Simulation summary

Calculations on S substituting for Si at the tetragonal WSi2(110)/N-terminated TiN(111) coincidence interface (substitution at the most open Si site, coverage one solute per 0.71 nm², 4 and 9 surface cells matched, relative rotation 0.2°, TiN strained 1.2% and 0.4%) with r²SCAN (remark: not checked against measurements; an idealized interface, with no sites tried inside the TiN) yield a segregation energy relative to a substitutional site in bulk WSi2 (negative = favorable segregation) of -1.60 eV.
Calculations on the reaction Al(iPr-amd)* → Al* + iPr-amd* on Al/Cu-terminated θ-CuAl2(101) (iPr-amd: N,N'-diisopropylacetamidinate) with r2SCAN+rVV10//rev-vdW-DF2 (remark: the same calculation in rev-vdW-DF2 missed its lab check; the saddle has no imaginary mode on a rigid slab; the surface itself rearranges) yield a forward activation barrier from the adsorbed reactant of 0.71 eV.
With HISS, we obtain for Tc replacing Zn in zinc oxide ZnO (total spin moment of 2 μB in the +3 charge state and 1 μB in the +2 charge state) (remark: the spin is unsure; such barriers missed their lab check, and real ones can be far lower) a non-radiative electron-capture barrier by Marcus theory, starting from charge state +3 of 0.24 eV, a classical hole capture barrier at charge +2 from the configuration coordinate diagram of 0.11 eV and an E_b (Marcus), hole capture, q = +2 of 0.09 eV.
With PBEsol at r2SCAN's lattice, we obtain for the O_i–Ga_In complex in cubic In2O3 (charge +1, C1 symmetry, local vibrational mode: the only one, mainly a stretch of O-O) (remark: its lab check passed, but had no case like this) a harmonic wavenumber of 1010 1/cm.
With LC-ωPBE-D3(BJ)/SMD//B3LYP-D4, we obtain for Ge-H bond oxidation by H2O2 with HF in aqueous solution, GeH2(GeH3)-H cluster model of germanium (concerted oxidation pathway, 3 extra explicit waters, 1 mol L⁻¹ pre-associated etchant) (remark: this method missed its lab check) a ΔG_RC relative to isolated reactants (T = 25 °C) of 19.5 kJ mol⁻¹, a relative Gibbs energy of the TS referenced to separated reactants (Ge-O forms, H-O forms, Ge-H breaks, O-O breaks, H transfers, 25 °C) of 170.9 kJ mol⁻¹ and a Gibbs energy ΔG of the post-reactive complex relative to the reactants at infinite separation (25 °C) of -345.5 kJ mol⁻¹.
Calculations on the reaction intermediate for cleavage of the Ga–N bond in Ga(OH)F(H2O)-NHGa(OH)2(H2O) (GaN cluster model) by HCl in aqueous solution (3 further explicit waters, etchant at 1 mol/L, its parts already together, a path on which the metal first binds the new group; at this point: with the bond whole and a new group other than water on the metal) with B3LYP-D4/C-PCM yield an internuclear distance of the scissile Ga–N bond to the leaving group of 1.952 Å, a new Ga–Cl bond length of 2.211 Å and an angle between the newly bound group and the leaving group at the reaction center of 110 degrees.
With PBEsol, we obtain for m-phase Hf0.5Zr0.5O2 (P21/c) containing calcium at 6.25% and tantalum at 12.5% of all cations (stress-free, Hf13Zr13Ta4Ca2O64 SQS supercell, one configuration) a mean static relative permittivity at constant strain of 20.1, a smallest principal static relative permittivity, strain-clamped of 16.3, an intermediate principal component of the static permittivity tensor (clamped) of 20.9 and a largest principal static relative permittivity ε^S of 23.1.
With RPBE on r2SCAN geometries, we obtain for Pd migration by the interstitial mechanism in W (space group Pm-3n) (remark: the same calculation in r2SCAN missed its lab check) an energy of the highest transition state relative to the substitutional impurity of 6.97 eV.
With r2SCAN+rVV10, we obtain for an F atom (in F5W; bonded to W; F-W 1.87 Å) of the adsorbed product of the step O-H* + WF6 → O-WF5* + HF on hydroxylated (0001) surface of hexagonal La2O3 with 10.0 OH groups per nm² (at a coverage of 0.83/nm²) (remark: one of several forms of this termination; the surface is metastable, as it has a lower form; the product may have lower forms) a height above the topmost non-hydrogen atom of the adsorbate-free surface of 2.3 Å.
Calculations on an O atom (neighbours Ga at 1.94 Å (which has 4 O), Zn at 1.97 Å (4 O), Zn at 2.06 Å (4 O), Zn at 2.13 Å (4 O); 2.93 Å from the defect) at an O vacancy holding one H (charge +1; as H on metal; the missing O was bonded to 1 Ga and 2 Zn; nearest metals Ga at 1.8 Å, Zn at 2.1 Å, Zn at 2.8 Å, Zn at 3.2 Å and Zn at 3.3 Å) in amorphous In-Ga-Zn oxide (In:Ga:Zn = 1:1:4) with r2SCAN ΔSCF (remark: not checked against measurements; a learned potential made the glass; without the cell's charged background, about 0.2 eV higher per unit of positive charge) yield an O 1s chemical shift in binding energy, referenced to the average of all O sites in the defect-free film of 0.37 eV.
Calculations on the reaction RuH2(PF3)4* → RuH2(PF3)3* + PF3* on Al-terminated RuAl(100) precovered with 4.3 C2H5 per nm² (1.61 nm² cell) with rev-vdW-DF2 (remark: this method missed its lab check on clean surfaces' barriers; an adsorbed state may be short-lived; only a state on top of the layer, and a chemisorbed one may have been missed; the barrier may be too high, as the path starts above the reactants' lowest state) yield a forward activation barrier from the adsorbed reactant of 1.51 eV.
With r²SCAN, we obtain for N_i in 3C-SiC (3C polytype, charge 0, C2v symmetry, local vibrational mode: the 2nd highest of 4, mostly of atoms other than the defect's N) a fraction of the mode's kinetic energy on a C atom 1.39 Å from the defect's N atom of 0.74, a fractional contribution of a nearby silicon atom to the kinetic energy of the mode (greater of 2 such contributions) of 0.10 and a fraction of the mode's kinetic energy on a nearby Si atom (smaller contribution of 2 such atoms) of 0.10.
Calculations on vacancy-mediated migration of gold in hexagonal TaB2 (space group #191) (Ta-site substitutional–vacancy pair, vacancy also on the Ta site) with r²SCAN (remark: this method missed its lab check; the ideal crystal is unstable in this method) yield an activation energy of diffusion at a fixed vacancy concentration of 4.51 eV.
With r2SCAN on HSE06 geometries, we obtain for the F_i–Ge_Ga complex in GaN (charge +1, spin 1/2, about C1 symmetry, nucleus: Ga with 4 N at 1.95 to 1.97 Å, 2.65 Å from the atom with the most spin) (remark: this charge is never the stable one; the isotropic part lacks core polarization; in a test radical the isotropic part was over 25% off the all-electron value) an isotropic hyperfine parameter a(⁶⁹Ga) of -34.6 MHz and a ⁶⁹Ga anisotropic hyperfine parameter b (A∥ = a + 2b) of 0.77 MHz.
Calculations on the Ti_Zr–Ca_Zr complex in monoclinic ZrO2 (space group #14) (charge -1, spin 1/2, about C1 symmetry, nucleus: Ca with 7 O at 2.20 to 2.56 Å, part of the defect, 4.54 Å from the atom with the most spin) with PBEsol on HSE06 geometries (remark: this charge is never the stable one) yield a quadrupole coupling constant e²qQ/h of ⁴³Ca of -4.53 MHz and a net spin within the atom's Voronoi cell of 0.007 electrons.
Calculations on the gas-phase ligand-exchange TS for PtF6 + SiH2Cl2 → PtClF5 + SiH2ClF (triplet pathway, step 2 of 2) with ωB97X-D3(BJ) yield a r_Pt–F (bond cleaved in the reaction) of 2.55 Å, a MBO of the Pt–F bond that breaks in the reaction of 0.10, a r_Si–Cl (bond cleaved in the reaction) of 4.46 Å, a MBO of the Si–Cl bond that breaks in the reaction of 0.00, a separation of the platinum and chlorine atoms between which the reaction forms a bond of 2.99 Å and a MBO(Pt–Cl) for the bond formed during the reaction of 0.20.
Calculations on the gas-phase dissociative electron attachment e⁻ + Zr(OMe)4(OMe2) → Zr(OMe)4⁻ + Me2O with ωB97M-V//ωB97X-D3(BJ) (remark: not checked against measurements) yield a reaction threshold energy from thermochemistry at 0 K of 1.00 eV.
Calculations on O interstitial near the amorphous Al2O3/amorphous SiO2 interface (0.3 Å into the amorphous SiO2 from interface 2, bonded to 1 Al + 1 O + 1 Si at charge 0, bonded to 3 Al at charge -2) with HSE06 (remark: one site in one model) yield a total spin magnetisation in charge state 0 of 0.00 μB, a shortest bond distance from the O atom, to a neighboring O, charge state 0 of 1.438 Å and an IAO charge on the oxygen atom (q = 0) of -0.44 e.
Calculations on a near-interface arsenic vacancy in the Al2O3/Ga-terminated GaAs(001) stack (distance into GaAs from interface 1 of 4.7 Å, interface 1 being the upper (001) face of GaAs with cation termination, against Al2O3, neighbours 4 Ga) with HSE06 (remark: one site in one model) yield a total spin magnetisation in charge state +1 of 0.00 μB and a d_min(Ga–Ga) across the vacancy, q = +1 of 2.91 Å.
Calculations on vacancy-mediated migration of tungsten in cubic ZrC (space group #225) (Zr-site substitutional–vacancy pair, vacancy also on the Zr site) with optB86b-vdW on r2SCAN geometries (remark: not checked against measurements) yield a vacancy–solute binding energy, positive for attraction of 0.69 eV.
With r2SCAN+rVV10, we obtain for a surface Al atom (bonded to 9 Al, and to Cl of the adsorbate; 0.2 Å above the adsorbate-free surface's top heavy atom; one of 2 alike) beside intact adsorbed SiHCl3 on bare Al(111) surface (at a coverage of 0.91/nm²) (remark: partly dissociated, with a bond stretched by over 18%; at best metastable, as a reacted form is lower) a shortest Al–Al bond length of 2.80 Å, a largest bonded Al–Al distance of 2.99 Å and a d(Al–Cl_ads) of 2.31 Å.
Calculations on Hf migration by the vacancy mechanism in NiSi2 (space group Fm-3m) (on Ni's site, paired with a vacancy of Ni) with r²SCAN (remark: in the lowest pair an atom of Si has filled the Ni vacancy and left its own site empty) yield a hafnium Bader net charge in the minimum-energy state of 1.46 e, a m_Hf, lowest-energy state of 0 μB, a ground-state relaxation volume of 9.2 Å3, a d_min(Hf-Si) in the lowest-energy configuration of 2.53 Å and a d_min(Hf-Ni) in the lowest-energy configuration of 2.94 Å.
With PBEsol on HSE06 geometries, we obtain for the Al_Hf–Al_Hf complex in ferroelectric orthorhombic HfO2 (charge -1, spin 1/2, about C1 symmetry, nucleus: Al with 6 O at 1.86 to 2.03 Å, part of the defect, 1.86 Å from the atom with the most spin) (remark: this charge is never the stable one; the electron may be partly the host's own) a ²⁷Al quadrupolar coupling constant of -6.68 MHz and a net spin within the atom's Voronoi cell of -0.007 electrons.
With RPBE + harmonic transition-state theory on rescaled r2SCAN geometries and vibrations, we obtain for an extra F atom in amorphous W2C (mean over cells, no tunneling) (remark: not checked against measurements; the glass itself settled at a site, which makes this unsure; a most stable site has a host atom moved to another place, and a lower one may have been missed; the search's rougher settings may have chosen the wrong site or path; the chain of hops may not join up in DFT; an unconverged hop may be higher; for H in metallic glasses such barriers are mostly above the measured ones; a learned potential made the glass; may be off by several orders of magnitude) a log10 of the diffusion coefficient in m²/s at 25 °C of -52.6, a log10 of the diffusion coefficient in m²/s at 100 °C of -43.4 and a log10 of the diffusion coefficient in m²/s at 400 °C of -27.1.
Calculations on one impact of a neutral 25 eV Kr atom on clean Si(100) (p(2×2), buckled dimers) (normal incidence, impact line 1.79 Å from a top Si atom and 0.84 Å from another Si atom 1.4 Å below the top, slab at 0 K, at peak force on the projectile) with r2SCAN+rVV10 on r2SCAN geometries (remark: not checked against measurements; one trajectory, not a mean) yield a potential energy referenced to the undisturbed surface and a distant projectile of 7.43 eV.
With r2SCAN ΔSCF, we obtain for an O atom (neighbours Ga at 1.87 Å (which has 4 O), Ga at 1.89 Å (4 O), Ga at 2.03 Å (5 O), Zn at 2.49 Å (5 O)) in non-crystalline Ga-Zn oxide of metal composition Ga:Zn = 5:1 (quenched, defect-free, sample ID 8) (remark: not checked against measurements; a learned potential made the glass) an O 1s chemical shift in binding energy, referenced to the average of all O sites in the defect-free film of 0.02 eV.
Calculations on the gas-phase dissociative ionization e⁻ + FeCpEt(CO)2 → FeCpEt(CO)⁺ + CO + 2 e⁻ with B2GP-PLYP-D3(BJ)//ωB97X-D3(BJ) (remark: not checked against measurements; spin-contaminated) yield a reaction threshold energy from thermochemistry at 0 K of 9.00 eV.
With rev-vdW-DF2, we obtain for HfHCp(NH)Cl adsorbed on Hf/N-terminated HfN(100) (remark: this method missed its lab check) a ΔE_form, energy zero set by solid Hf and CH4, HCl, NH3 and H2 gases of -0.58 eV.
Calculations on a P vacancy near the interface of Al2O3 on InP(001) with In surface termination (2.0 Å from interface 1 into the InP, whose upper (001) face is cation-terminated and abuts Al2O3) with HSE06 (remark: one site in one model; includes a wider rearrangement of the stack; this method missed its lab check) yield an energy of the +1/0 transition level relative to the valence-band edge of InP of 1.20 eV and an energy of the 0/-1 transition level relative to the valence-band edge of InP of 1.26 eV.
Calculations on an O atom (bonded to 1 In and 3 Zn; 3.60 Å from the defect) at interstitial H (charge -1; as a hydroxyl; nearest metals Zn at 2.2 Å, Zn at 2.4 Å, Zn at 2.5 Å, In at 2.7 Å and In at 2.7 Å) in amorphous In-Zn oxide (In:Zn = 1:2) with r²SCAN (remark: not checked against measurements; a learned potential made the glass; metals trap two of the electrons, and in HSE06 such forms are almost never as stable as charge +1; includes a lasting rearrangement of the glass; without the cell's charged background, about 0.2 eV higher per unit of positive charge; with the core hole its sign may differ) yield an initial-state contribution to the O 1s binding energy shift from the average over O atoms in the defect-free film of -0.44 eV and an O 1s binding energy shift without final-state effects, relative to the same atom in the absence of the defect of -0.43 eV.
With r2SCAN ΔSCF on r2SCAN+rVV10 geometries, we obtain for a C atom (in CH3O; bonded to 3 H and O) of the adsorbed product of the step MeOH → OMe* + H* (MeOH dissociates at a bond to H) on bare (100) face of TiN (at a coverage of 0.86/nm²) (remark: its lab check passed, but had no case like this; the program warned about the relaxation's electronic state; the product may have lower forms; the hole is probably overscreened in this small cell) a C 1s core-level binding energy (CLBE, Fermi-level reference, aligned to one measured peak) of 286.85 eV.
Calculations on an O atom (bonded to 2 Ga; to 1 In and 2 Ga without the defect; 1.41 Å from the defect) at interstitial H (charge -1; as a hydroxyl; nearest metals Ga at 2.4 Å, Ga at 2.5 Å, In at 2.6 Å, Ga at 2.8 Å and In at 3.2 Å) in amorphous multicomponent oxide with In, Ga and Zn cations in a mole ratio of 2:3:1 with r²SCAN (remark: such values missed their lab check; a learned potential made the glass; the structure isn't a minimum in HSE06; metals trap two of the electrons, and in HSE06 such forms are almost never as stable as charge +1) yield a ¹⁷O QCC (C_Q) of -4.03 MHz and an asymmetry parameter of the nuclear quadrupole interaction of 0.81.